Al3AsSb2 [Imm2, orthorhombic]
functional: revPBE
remark: without LO-TO splitting
highest zone-center phonon: 331 cm-1